When CrAlFeO4 (Imma, orthorhombic) is calculated with r2SCAN, the formation energy is -2.45 eV per atom.

We ran r²SCAN+U on Fe15O16 (P1, triclinic) and found that its formation energy is -1.45 eV per atom.